First-principles data

According to rev-vdW-DF2, the CCHCHCO/Ni(111) adsorption system has a nearest-neighbour C_ads–Ni_surf distance of 1.84 Å, a nearest-neighbour O_ads–Ni_surf distance of 1.95 Å, a longest C-C bond length in the adsorbate of 1.45 Å, a maximum C-H bond length within the adsorbate of 1.10 Å and an intra-adsorbate C–O bond length of 1.29 Å.